DFT results

With r2SCAN+SOC, we obtain for the Mg_Pd defect in kotulskite (palladium monotelluride) (P6₃/mmc, No. 194) (1 out of 16) (remark: doubtful: it includes the strain energy of another functional's geometry) an energy of substitution of -0.7 eV.
Calculations on the Ag_Zn defect in PdCu₆Zn (P6̄m2, No. 187) (1 out of 6) with DFT (PBEsol) yield an energy of substitution of 0.5 eV.